First-principles data

According to DFT-r2SCAN, substitutional P on the B site at the B-core 30° Shockley partial in cubic boron phosphide (BP) [F-43m, cubic] (Burgers vector 1/6⟨112⟩, line along ⟨110⟩, glide plane (111), core structure: glide set, with its core atoms paired along the line, one defect per 12.8 Å of line) has a nearest-neighbor distance of P at the dislocation core, charge state +2 of 2.04 Å, a q_Löwdin(P) at the dislocation core, defect charge q = +2 of 0.43 e, a distance of the lowest-energy site from the dislocation core centre, charge state +2 of 0.6 Å and a ΔV/V (Voronoi) of its most favorable site in the clean core (q = +2) of -3.9 %.